{"compound": "vanadium platinum antimonide (VPt₆Sb)", "space_group": "#123", "method": "DFT (r2SCAN)", "shear elastic modulus [GPa]": 58.5, "tensile modulus [GPa]": 161, "Poisson's ratio ν": 0.38, "density [g/cm^3]": 17.7, "bulk modulus of elasticity [GPa]": 218, "universal anisotropy index A^U": 0.19}
{"compound": "cesium magnesium hydride (Cs₂MgH₄)", "space_group": "#139", "method": "DFT (r2SCAN)", "B/G": 1.42, "speed of sound (longitudinal) [km/s]": 3.05, "shear-wave speed cs [km/s]": 1.84, "Debye-averaged speed of sound [km/s]": 2.03, "θ_Debye [K]": 225, "glass limit of κ_lat [W/m-K]": 0.52}
{"compound": "rubidium lanthanum neptunium telluride (Rb₃La₂NpTe₆)", "space_group": "#12", "method": "r2SCAN+rVV10", "opposite-spin valence band edge below the VBM [eV]": 0.67, "opposite-spin conduction band edge above the CBM [eV]": 0.13}
{"compound": "Cs2ZrO3", "space_group": "Cmcm", "method": "r2SCAN+SOC", "valence-band spin splitting [meV]": 0.00, "coefficient α of the SOC-induced valence-band spin splitting [eV Å]": 0.00, "conduction-electron spin splitting [meV]": 0.00, "k-linear conduction-band spin-splitting coefficient [eV Å]": 0.00}
{"compound": "intermetallic Pt₂Ga₅", "space_group": "#15", "method": "DFT (r2SCAN)", "Pt 5d partial density of states at the Fermi level per eV per Pt atom": 0.12, "Ga 4s partial density of states at the Fermi level per eV per Ga atom": 0.037, "Ga 4p partial density of states at the Fermi level per eV per Ga atom": 0.16}
{"compound": "intermetallic Ba₂IrZn", "space_group": "#38", "method": "DFT (r2SCAN)", "average partial charge on barium by Bader partitioning [e]": 1.09, "average partial charge on iridium by Bader partitioning [e]": -1.71, "average partial charge on zinc by Bader partitioning [e]": -0.47}
{"compound": "titanium vanadium nitride (TiVN₂)", "space_group": "#123", "method": "DFT (r2SCAN)", "number of 3d electrons per titanium atom in filled states": 2.4, "mean energy of the filled titanium 3d states measured from the Fermi level [eV]": -4.45, "number of 3d electrons per vanadium atom in filled states": 3.5, "mean energy of the filled vanadium 3d states measured from the Fermi level [eV]": -3.10, "number of 2p electrons per nitrogen atom in filled states": 4.2, "mean energy of the filled nitrogen 2p states measured from the Fermi level [eV]": -5.50}
{"compound": "In₂ZnTe₂S₂", "space_group": "#5", "method": "r2SCAN+rVV10 shifted to the HSE06 gap", "calculated E_onset − Eg [eV]": 0.37, "optical absorption edge at 10 μm⁻¹ (direct transitions only) [eV]": 2.71, "direct contribution to the absorption coefficient at 589 nm [per μm]": 2.2, "photovoltaic efficiency limit of a 0.5 μm film from direct optical transitions [%]": 23.4}